First-principles data

## NiAl5 in P-3m1
WC results
V/N: 15 Å^3/atom

## Cu4Sc4Se7S in Imm2, orthorhombic, at the lattice parameters of Cu4In4Se7S
r2SCAN results
directionally averaged hole effective mass (harmonic mean): 1.103 m_0

## Sr2RhPt3Si4 in P-4m2
r2SCAN results
density of electronic states g(E) within roughly 0.2 eV on either side of the Fermi level: 0.459 states/eV per atom

## MgHg5S2Te4 in P3m1
PBEsol+D3 results
formation energy: -0.3 eV per atom